La2Se3 [I-42d]
functional: DFT-HSE06
theoretical band gap: 2.28 eV
measured: La2Se3 (I-43d): band gap = 2.3 eV

rhombohedral ScGaS<sub>2</sub> [R-3m]
functional: DFT-r2SCAN
density: 3.54 g/cm³
cohesive energy: 4.60 eV/atom

trigonal Ti<sub>6</sub>C<sub>5</sub> [P3<sub>1</sub>12]
functional: DFT-r2SCAN
bulk modulus: 215 GPa

orthorhombic CsAlGeO<sub>4</sub>(100) [Pna2<sub>1</sub>]
functional: DFT-r2SCAN
remark: may be polar
surface energy: 1.39 J/m2

monoclinic MnFeO<sub>2</sub> [C2/m]
functional: r2SCAN+U
density: 5.61 g/cm³
energy above competing phases: 28 meV/atom

monoclinic BaS<sub>2</sub> (barium disulfide) [C2/c]
functional: DFT-r2SCAN
bulk modulus: 38 GPa

orthorhombic CaAlO(BO<sub>3</sub>) [Ccc2], (010) surface plane
functional: DFT-r2SCAN
ionization potential: 6.52 eV

hexagonal KZnP [P6<sub>3</sub>/mmc]
functional: DFT-r2SCAN
bulk modulus: 42 GPa